Calculated properties

We ran DFT (r2SCAN) on a neutral aluminum vacancy defect (site 2 of 6) in monoclinic GaAl₆As₅Sb₂ (space group Cm) (42-atom supercell) and found that its mean outward shift of the defect site's first shell of neighbours is -0.308 Å and its largest shift of a host atom is 0.378 Å.

We ran DFT-PBEsol on a neutral carbon vacancy defect (next to 6 V) in trigonal TiVRuC (space group P3̄m1) (32-atom supercell) and found that its mean outward shift of the defect site's first shell of neighbours is 0.057 Å and its largest shift of a host atom is 0.070 Å.

We ran PBE+D3(BJ) on a neutral chlorine vacancy defect in rhombohedral ScCl₃ (space group R3̄) (32-atom simulation cell, +1.5% equibiaxial strain parallel to (0001)) and found that its mean outward shift of the defect site's first shell of neighbours is 0.422 Å and its largest shift of a host atom is 0.444 Å.

We ran DFT (r2SCAN) on a neutral silver vacancy defect in chalcopyrite AgInSe₂ (space group I4̄2d) (32-atom supercell) and found that its mean outward shift of the defect site's first shell of neighbours is -0.183 Å and its largest shift of a host atom is 0.197 Å.

When a neutral tungsten vacancy defect in D019 WCo₃ (24-atom supercell) is calculated with DFT-PBEsol, the mean outward shift of the defect site's first shell of neighbours is -0.036 Å and the largest shift of a host atom is 0.066 Å.

We ran DFT (r2SCAN) on a neutral carbon vacancy defect (site 3 of 3) in monoclinic Si₅C₃Ge₂ (space group Cm) (30-atom supercell) and found that its mean outward shift of the defect site's first shell of neighbours is -0.259 Å and its largest shift of a host atom is 1.424 Å.

We ran DFT (r2SCAN) on a neutral iron vacancy defect in α-BiFeO₃ (30-atom supercell) and found that its mean outward shift of the defect site's first shell of neighbours is 0.188 Å and its largest shift of a host atom is 0.261 Å.

When a neutral Ir vacancy in half-Heusler IrMnSb (space group F-43m) (24-atom cell) is calculated with DFT-PBEsol, the mean outward shift of the defect site's first shell of neighbours is -0.137 Å and the largest shift of a host atom is 0.167 Å.

We ran DFT-PBE on a neutral nitrogen vacancy defect in orthorhombic GaAlN₂ (space group C222) (-0.5% equibiaxial strain in (110) ∥ cubic {100}, supercell size: 32 atoms) and found that its mean outward shift of the defect site's first shell of neighbours is -0.045 Å and its largest shift of a host atom is 0.159 Å.

We ran DFT-PBEsol on a neutral rhodium vacancy defect in L21 MnRh₂Ti (32-atom supercell) and found that its mean outward shift of the defect site's first shell of neighbours is -0.093 Å and its largest shift of a host atom is 0.100 Å.

When a neutral Sc vacancy in ScAu3 (space group P63/mmc) (24-atom cell) is calculated with DFT-PBE, the mean outward shift of the defect site's first shell of neighbours is -0.021 Å and the largest shift of a host atom is 0.054 Å.

When a neutral Te-on-C antisite in Zn5C2Te (space group P31m) (under -2% of biaxial strain in the (0001) plane (on the ordered crystal's own axes), 24-atom cell) is calculated with DFT-PBE, the mean outward shift of the defect site's first shell of neighbours is 0.440 Å and the largest shift of a host atom is 1.111 Å.